First-principles data

| Compound | Space group | Method | Remark | Result |
|---|---|---|---|---|
| Ca2Se3Sr | P-3m1, No. 164 | GAM | - | reciprocal of the direction-averaged inverse hole effective mass 0.444 m_0; modulus of rigidity (Hill average) 28.10 GPa; Young's modulus (Voigt–Reuss–Hill average) 68.76 GPa; C11 77.39 GPa; C12 22.54 GPa |
| Br4CaK2 | C2/m, No. 12 | r2SCAN+D4 | doubtful | reciprocal of the direction-averaged inverse hole effective mass 1.439 m_0 |
| AgLiO4ThTl2 | Cm, No. 8 | mTASK | doubtful | reciprocal of the direction-averaged inverse hole effective mass 2.026 m_0 |
| AsH2O6PZr | P3m1, No. 156 | mBJ | doubtful | reciprocal of the direction-averaged inverse hole effective mass 2.671 m_0 |
| LiScSe2 | R-3m, No. 166 | AM05 | - | reciprocal of the direction-averaged inverse hole effective mass 0.374 m_0 |
| ordered ScOI0.75Br0.25 | Cm, No. 8 | r2SCAN+D3(BJ) | doubtful | reciprocal of the direction-averaged inverse hole effective mass 0.696 m_0 |
| Bi2Ca2SSr2 | I4/mmm, No. 139 | mBJ | - | reciprocal of the direction-averaged inverse hole effective mass 0.366 m_0 |
| AgI3Na2 | Immm, No. 71 | r2SCAN+D4 | - | reciprocal of the direction-averaged inverse hole effective mass 1.261 m_0 |
| ordered CuHgScTe0.5S2.5 | P1, No. 1 | GGA-PBEsol | doubtful | reciprocal of the direction-averaged inverse hole effective mass 1.009 m_0 |
| Al2CaTe4 | I422, No. 97 | HSE | doubtful | reciprocal of the direction-averaged inverse hole effective mass 0.299 m_0 |
| AlNbO6PbSr | F-43m, No. 216 | mBJ | doubtful | reciprocal of the direction-averaged inverse hole effective mass 1.052 m_0 |
| GeO8Zn6 | Fm-3m, No. 225 | r²SCAN | - | reciprocal of the direction-averaged inverse hole effective mass 0.856 m_0; highest zone-center phonon frequency of the computed cell 610.1 cm^-1 |
| Co3Cs2KSe6 | C2/m, No. 12 | mBJ | - | reciprocal of the direction-averaged inverse hole effective mass 0.635 m_0 |
| Cd2MgS6Zn3 | Cm, No. 8 | r²SCAN | - | reciprocal of the direction-averaged inverse hole effective mass 0.508 m_0 |
| ordered LiBa0.5Ca0.5Sb | P-3m1, No. 164 | r²SCAN | - | reciprocal of the direction-averaged inverse hole effective mass 0.207 m_0 |
| NaSnP | R3m | LDA | - | reciprocal of the direction-averaged inverse hole effective mass 0.447 m_0 |
| ordered Al2Ge0.5Si0.5O5 | Amm2, No. 38 | GGA-PBEsol | doubtful | reciprocal of the direction-averaged inverse hole effective mass 2.237 m_0 |
| AsBr6CsLi2 | R-3, No. 148 | r2SCAN+D3(BJ) | doubtful | reciprocal of the direction-averaged inverse hole effective mass 2.454 m_0 |
| CsH2P | Imm2, No. 44 | LDA | - | reciprocal of the direction-averaged inverse hole effective mass 0.612 m_0 |
| ordered Mg0.5Zn0.5SiSb2 | I-4, No. 82 | r²SCAN | - | reciprocal of the direction-averaged inverse hole effective mass 0.150 m_0 |
| CsS2Sc | R-3m, No. 166 | TASK | - | reciprocal of the direction-averaged inverse hole effective mass 0.604 m_0 |
| InSiTe4TlZn | I222, No. 23 | r²SCAN | - | reciprocal of the direction-averaged inverse hole effective mass 0.470 m_0; highest zone-center phonon frequency of the computed cell 345.8 cm^-1 |
| SrPbS2O8 | P-3m1 | r2SCAN+rVV10 | - | reciprocal of the direction-averaged inverse hole effective mass 1.447 m_0 |
| ordered Ba0.25Sr0.5Ca0.25Se0.25S0.75 | Pm, No. 6 | AM05 | - | reciprocal of the direction-averaged inverse hole effective mass 0.503 m_0; mixing energy relative to BaSr2CaSe4 and BaSr2CaS4 in the P2/m structure 10.93 meV/atom |